First-principles data

SrTeSe₂ in Pmn2₁, no. 31 by HSE06 hybrid DFT => electronic permittivity 8.86, refractive index 2.98, birefringence 1.220, reflectance below the gap 0.247, electronic polarisability 21.7 Å³ per formula unit
barium strontium fluoride (BaSr₂F₆) in I4/mmm, no. 139 by HSE06 hybrid DFT => electronic permittivity 2.14, refractive index 1.46, birefringence 0.002, reflectance below the gap 0.035, electronic polarisability 10.3 Å³ per formula unit
bismuth zinc fluoride (BiZnF₅) in C2/c, no. 15 by r2SCAN meta-GGA (remark: has imaginary modes) => electronic permittivity 2.65, ionic permittivity 11.7, refractive index 1.63, birefringence 0.039, reflectance below the gap 0.057, electronic polarisability 9.17 Å³ per formula unit
double perovskite MoLa₂LiO₆ by HSE06 hybrid DFT => electronic permittivity 4.67, refractive index 2.16, birefringence 0.068, reflectance below the gap 0.135, electronic polarisability 16.6 Å³ per formula unit
InScSeS in R3m, no. 160 by HSE06 hybrid DFT => electronic permittivity 9.25, refractive index 3.04, birefringence 0.091, reflectance below the gap 0.255, electronic polarisability 17.1 Å³ per formula unit
calcium tantalum oxide (Ca₃Ta₂O₈) in Cmce, no. 64 by r2SCAN meta-GGA => electronic permittivity 3.20, ionic permittivity 4.73, refractive index 1.79, birefringence 0.005, reflectance below the gap 0.080, electronic polarisability 19.9 Å³ per formula unit
lithium niobium oxide (LiNb₃O₈) in Cm, no. 8 by r2SCAN meta-GGA => electronic permittivity 4.52, ionic permittivity 24.4, refractive index 2.13, birefringence 0.157, reflectance below the gap 0.130, electronic polarisability 20.6 Å³ per formula unit
barium hafnium zirconium nitride (Ba₂HfZrN₄) in P4mm, no. 99 by HSE06 hybrid DFT => electronic permittivity 6.10, refractive index 2.47, birefringence 0.048, reflectance below the gap 0.179, electronic polarisability 21.7 Å³ per formula unit